Calculations on a pair made of a zinc dopant on an aluminum site and a zinc dopant on an aluminum site in wurtzite aluminum nitride (space group P6$_{3}$mc, #186) (charge +1, spin 3/2, about Cs symmetry, nucleus: Zn with 4 N at 1.93 to 2.17 Å, part of the defect, 2.17 Å from the atom with the most spin, mean of 2 alike) with r²SCAN on HSE06 geometries (remark: the isotropic part lacks core polarization) yield a ⁶⁷Zn Fermi contact parameter a of -29.6 MHz and a b(⁶⁷Zn) (hyperfine convention A∥ = a + 2b) of -1.79 MHz. Calculations on a pair made of a lithium dopant on a zinc site and a copper dopant on a zinc site in wurtzite zinc(II) oxide (charge -1, spin 1/2, about Cs symmetry, nucleus: Zn with 4 O at 1.94 to 1.99 Å, 3.13 Å from the atom with the most spin, mean of 2 alike) with PBEsol on HSE06 geometries (remark: the isotropic part lacks core polarization) yield a ⁶⁷Zn Fermi contact parameter a of -6.02 MHz and a b(⁶⁷Zn) (hyperfine convention A∥ = a + 2b) of -0.81 MHz. With r²SCAN on HSE06 geometries, we obtain for a pair made of a nitrogen dopant on an oxygen site and a nitrogen dopant on an oxygen site in monoclinic IGZO (InGaZnO$_{4}$) (space group P2/m, #10) (Ga and Zn ordered in rows, charge +2, spin 1, on the O site with 2 Ga and 2 Zn at a mean 1.99 Å and the O site with 3 In and 1 Zn at a mean 2.12 Å, about C1 symmetry, nucleus: Zn with 3 O at 1.89 to 2.02 Å and 2 N at 2.01 to 2.19 Å, 2.01 Å from the atom with the most spin) (remark: the ground state is unsure; the isotropic part lacks core polarization) a ⁶⁷Zn Fermi contact parameter a of -12.2 MHz and a b(⁶⁷Zn) (hyperfine convention A∥ = a + 2b) of 3.05 MHz. Calculations on a pair made of a zinc dopant on an aluminum site and a magnesium dopant on an aluminum site in alpha-aluminium oxide (charge -1, spin 1/2, about C1 symmetry, nucleus: Zn with 6 O at 1.92 to 2.13 Å, part of the defect, 2.08 Å from the atom with the most spin) with r²SCAN on HSE06 geometries (remark: HSE06, which gave the structure, may spread the hole too far; the isotropic part lacks core polarization) yield a ⁶⁷Zn Fermi contact parameter a of -45.3 MHz and a b(⁶⁷Zn) (hyperfine convention A∥ = a + 2b) of 15.8 MHz. With DD-PBE0 on HSE06 geometries, we obtain for a pair made of a zinc dopant on an indium site and a magnesium dopant on an indium site in c-indium sesquioxide (charge -1, spin 1/2, on the In site with 6 O at a mean 2.18 Å and the In site with 6 O at a mean 2.19 Å, about C1 symmetry, nucleus: Zn with 5 O at 2.01 to 2.24 Å, part of the defect, 2.67 Å from the atom with the most spin) (remark: this charge is never the stable one; the isotropic part lacks core polarization) a ⁶⁷Zn Fermi contact parameter a of -16.9 MHz and a b(⁶⁷Zn) (hyperfine convention A∥ = a + 2b) of 1.12 MHz. With r²SCAN on HSE06 geometries, we obtain for Mn on Ga's site next to Zn on Ga's site in wurtzite GaN (space group P63mc) (charge 0, spin 3/2, about Cs symmetry, nucleus: Zn with 4 N at 2.00 to 2.13 Å, part of the defect, 3.2 Å from the atom with the most spin) (remark: the isotropic part lacks core polarization) a ⁶⁷Zn Fermi contact parameter a of 3.73 MHz and a b(⁶⁷Zn) (hyperfine convention A∥ = a + 2b) of -0.05 MHz.